First-principles data

Formula	Symmetry	Functional	Calculated bandgap [eV]
CdMgSe₂	#186	HSE06@PBE	2.06